First-principles data

Compound & Symmetry & System & Functional & Remark & Result & observed \\
\hline
tetragonal Sc$_2$InAlN$_4$ & P4mm & - & HSE06 & - & theoretical energy gap 1.29 eV & - \\
MgIrZn2 & P4/mmm & - & vdW-DF-cx & - & lowest optical phonon frequency at Γ (imaginary shown as negative) 124.3 1/cm & - \\
orthorhombic BaCd$_2$Sb$_2$ & Fmmm & - & LDA & - & average DOS within approximately ±0.4 eV of the Fermi level 0.153 states/eV per atom & - \\
trigonal V$_3$Ge$_2$Sn & P3m1 & - & optB88-vdW & doubtful: it includes the strain energy of another functional's geometry & heat of formation 0.39 eV atom⁻¹ & - \\
1T-TiTe$_2$ & - & - & rVV10 & - & average DOS within approximately ±0.2 eV of the Fermi level 0.521 states/eV per atom; Fermi-surface average of v$_F$ 3.704 10⁵ m/s & - \\
CrB-type ScSi & Cmcm & - & PET-OMAD-S (machine-learned potential) & - & cell volume per atom 17.6 Å³/atom & - \\
rhombohedral Cd$_6$ZnTe$_7$ & R3m & - & GGA-PBEsol & - & bulk modulus 42 GPa & - \\
BTe & R-3m & - & r²SCAN+D3(BJ) & - & theoretical density 5.563 g cm⁻³; mean NN distance 1.988 angstrom; lattice parameter a 3.567 angstrom; cell parameter along the c axis 22.50 angstrom; mean B-site bond distance (CN = 4) 2.144 angstrom & - \\
trigonal In$_2$Ga$_4$P$_3$Sb$_3$ & P3m1 & with the lattice vectors of In$_2$Ga$_4$P$_3$As$_3$ & r²SCAN & - & mean NN distance 2.406 angstrom; mean Sb-site bond distance (CN = 4) 2.559 angstrom & - \\
trigonal Zr$_5$WC$_3$ & P3m1 & - & GGA-PBEsol & - & heat of formation -0.53 eV atom⁻¹ & - \\
moganite (SiO$_2$) & - & biaxial ε$_∥$ = +0.5%, (010) plane & r²SCAN & - & lowest optical phonon frequency at Γ (imaginary shown as negative) 61.27 1/cm; average electronic part of the relative permittivity 2.362; isotropically averaged refractive index n(λ → ∞) 1.537 & unstrained SiO2 (amorphous): electronic permittivity = 2.13 (293 K, square of refractive index); unstrained SiO2 (amorphous, fused quartz): refractive index = 1.47 (approximate) \\
3R-MoSe$_2$ & - & uniaxial [1-100] strain of +1.5% & r²SCAN+D3(BJ) & - & cell volume per atom 20.6 Å³/atom & - \\
orthorhombic SnGe$_8$Si$_3$ & Pmm2 & - & LDA & - & cell volume per atom 22.0 Å³/atom & - \\
CuCdGaS3 & Cm & -3% biaxial strain in the (001) plane & PBE0 & - & theoretical minimum direct energy gap 2.170 eV & - \\
tetragonal Ni$_5$Ag & P4/mmm & - & LDA (VWN) & - & average DOS within approximately ±0.2 eV of the Fermi level 1.573 states/eV per atom; spin polarization P close to the Fermi level -75.75 %; max. atomic spin moment m$_s$ 0.655 Bohr magnetons & - \\
Ru$_{6}$WNbSi$_{4}$ & I4/mmm & - & GGA-PBEsol & - & lowest optical phonon frequency at Γ (imaginary shown as negative) 69.10 1/cm & - \\